Computed values

| crystal | symmetry | system | method | remark | A_iso(¹⁷⁷Hf) [MHz] | ¹⁷⁷Hf anisotropic hyperfine parameter b (A∥ = a + 2b) [MHz] |
|---|---|---|---|---|---|---|
| ferroelectric orthorhombic hafnium oxide | - | (F_O + Sc_Hf) complex, charge -1, spin 1/2, on the O site with 3 Hf at a mean 2.10 Å, about C1 symmetry, nucleus: Hf with 7 O at 2.04 to 2.26 Å, 5.93 Å from the atom with the most spin | r²SCAN on HSE06 geometries | hardly checked against measurements for such a metal; this charge is never the stable one; the electron may be partly the host's own; the orbital term is left out, and may be large; the isotropic part lacks core polarization | 14.2 | 0.36 |
| HfZrO4 (HZO) | Pc | S_O, polar orthorhombic phase, Hf and Zr in alternate (001) planes, charge +3, spin 1/2, on the O site with 2 Hf and 1 Zr at a mean 2.11 Å, about C1 symmetry, nucleus: Hf with 7 O at 2.06 to 2.35 Å and 1 S at 2.97 Å, 2.97 Å from the atom with the most spin | r²SCAN on HSE06 geometries | this charge is never the stable one; the isotropic part lacks core polarization | 9.22 | 1.22 |